{"compound": "atomic hydrogen adsorbed on molybdenum (110) with silicon preadsorbed at 14.3 atoms/nm²", "system": "in-plane cell area 1.12 nm²", "method": "rev-vdW-DF2", "shortest bond from adsorbate H to surface Si [Å]": 1.50}
{"compound": "N-precovered (7.3 atoms/nm²) Si termination of tetragonal MoSi2(112) with one H adatom added", "system": "in-plane cell area 1.24 nm²", "method": "rev-vdW-DF2", "remark": "the surface itself rearranges; the layer has a lower arrangement that the search missed; may include a further rebuilding of the surface", "shortest bond from adsorbate H to surface Si [Å]": 1.49}
{"compound": "B2H6 on the bare p(2×2)-reconstructed Si(100) surface with buckled dimers", "system": "molecular adsorption, coverage 0.85 nm⁻²", "method": "r2SCAN+rVV10", "remark": "at best metastable, as a reacted form is lower in r2SCAN+rVV10", "shortest bond from adsorbate H to surface Si [Å]": 1.87, "largest change in B-H bond length on adsorption [Å]": 0.050}
{"compound": "atomic H adsorbed on Si-terminated MnP-type RhSi(011) (axes b < a < c)", "method": "rev-vdW-DF2", "shortest bond from adsorbate H to surface Si [Å]": 1.50}
{"compound": "SiHMe3 adsorbed on bare CoSi2(111), ending in a Si-Co-Si trilayer", "system": "molecular adsorption, coverage 0.91 nm⁻²", "method": "r2SCAN+rVV10", "remark": "at best metastable, as a reacted form is lower in r2SCAN+rVV10", "shortest bond from adsorbate H to surface Si [Å]": 1.72, "largest change in Si-H bond length on adsorption [Å]": 0.070, "largest change in Si-C bond length on adsorption [Å]": -0.016}
{"compound": "atomic H adsorbed on Si-terminated ZrSi2(021) (axes c < a < b)", "method": "rev-vdW-DF2", "shortest bond from adsorbate H to surface Si [Å]": 1.56, "shortest bond from adsorbate H to surface Zr [Å]": 2.31}
{"compound": "atomic H adsorbed on Si-terminated C54-TiSi2(111) precovered with 4.4 CH3CH(CH3)O per nm²", "system": "in-plane cell area 1.36 nm²", "method": "rev-vdW-DF2", "remark": "the surface itself rearranges; the layer has a lower arrangement that the search missed; the search may have missed a lower arrangement of the layer", "shortest bond from adsorbate H to surface Si [Å]": 1.63, "shortest bond from adsorbate H to surface Ti [Å]": 1.90}
{"compound": "atomic H adsorbed on Si-terminated NbSi2(10-12)", "method": "rev-vdW-DF2", "shortest bond from adsorbate H to surface Si [Å]": 1.62, "shortest bond from adsorbate H to surface Nb [Å]": 2.05}